First-principles data

Q: What does HSE06 give for orthorhombic Ba2O5W (Pnma, No. 62)?
A: The high-frequency dielectric constant is 3.94, the lowest zone-centre optical mode frequency is -18 cm-1 and the highest zone-centre vibrational frequency including the LO shift is 869 cm-1.

Q: What does r2SCAN+rVV10 give for Y3Te4 (Pm-3m)?
A: The ρ_calc is 5.68 g/cc, the formation energy ΔE_cp relative to the most competing phases is 105 meV/atom, the cohesion energy is 4.87 eV per atom and the DOS at E_F is 0.23 per eV per atom.

Task: estimate the r²SCAN result for tetragonal Ca2FeH6Pd (P4/mmm, No. 123).
Answer: ρ_calc 4.37 g/cc, formation energy ΔE_cp relative to the most competing phases 93 meV/atom, cohesion energy 3.17 eV per atom and DOS at E_F 0.08 per eV per atom

Q: What does HSE06 give for tetragonal V2O5 (vanadium pentoxide) (P4/n, No. 85)?
A: The calculated energy gap is 2.40 eV.
In the lab, V2O5 (Pmmn) shows a band gap of 2.17 eV.

Task: estimate the r2SCAN with spin-orbit coupling result for orthorhombic Al2Ba3Sb4 (Pnma, No. 62) (temperature: 900, doping: 19).
Answer: electron inertial (conductivity) effective mass at 900 K for n = 10¹⁹ cm⁻³ 1.84 m₀, (S²σ)_max for electron doping along the highest-PF axis (CRTA, τ = 10 fs, T = 900 K) 21.9 μW/(cm K²), hole conductivity effective mass at 900 K and a carrier concentration of 10¹⁹ cm⁻³ 0.81 m₀, maximum p-type power factor at 900 K (τ = 10 fs) 13.0 μW/(cm K²) and doping-optimized p-type power factor along the most favorable axis at 900 K for a 10 fs scattering time 27.3 μW/(cm K²)

Q: What does phonons alone in r2SCAN, at 300 K give for tetragonal Ag2Li2Pd (I4/mmm, No. 139)?
A: The r2SCAN electron mean free path at room temperature is 22.7 nm.

Q: What does derived from AMSET without the carriers' screening of phonons (r2SCAN's bands fitted to HSE06's, with spin-orbit coupling), and from the phonons' Boltzmann equation (r2SCAN+rVV10) give for monoclinic Nb2SiTe4 (P21/c, No. 14) (temperature: 300)?
A: The peak n-type ZT at 600 K with the lattice thermal conductivity scaled from 300 K is 0.4.

Task: estimate the r2SCAN+rVV10 result for TaCl3 (P-62m).
Answer: total magnetic moment per atom 0.00 Bohr magnetons per atom

Task: estimate the r2SCAN+U result for monoclinic AlKO8V3 (Cm, No. 8) (remark: the magnetic order is undecided).
Answer: maximum local moment m_max 0.83 Bohr magnetons, spontaneous magnetization 0.25 T and E(lowest non-FM order) − E(FM) 0.0 meV per magnetic atom

Task: estimate the r²SCAN result for HfPtZn2 (Fm-3m).
Answer: V/N 15.3 Å³ per atom

Q: What does Boltzmann equation in the hybrid HSE06 give for rhombohedral Al3Ge2Sb3 (R3m, No. 160) (temperature: 300)?
A: The average lattice thermal conductivity at room temperature from the Boltzmann transport equation (HSE06) is 30.01 W m-1 K-1, the smallest eigenvalue of κ_lat (HSE06, phonon BTE, T = 300 K) is 25.51 W m-1 K-1, the κ_L anisotropy (max/min) at room temperature from the HSE06 phonon BTE is 1.26, the mean fractional phonon linewidth ⟨Γ/ω⟩ at room temperature from HSE06 is 0.3 % and the HSE06 BTE fraction of phonon thermal conductivity arising from intermode tunneling at room temperature is 0.74 %.

Task: estimate the HSE06 result for Ag2V2Te3 (P63/mmc) (temperature: 300) (remark: without scattering by spins).
Answer: κ_L along the highest-κ_L direction (BTE, HSE06, 300 K) 1.10 W m-1 K-1, average lattice thermal conductivity without isotope scattering at room temperature from the Boltzmann transport equation using HSE06 0.93 W m-1 K-1, κ_L along a at room temperature (HSE06, BTE) 0.84 W m-1 K-1, HSE06 phonon thermal conductivity in the b direction at room temperature from Boltzmann transport theory 0.84 W m-1 K-1 and BTE-predicted c-direction phonon thermal conductivity κ_ph at room temperature in HSE06 1.10 W m-1 K-1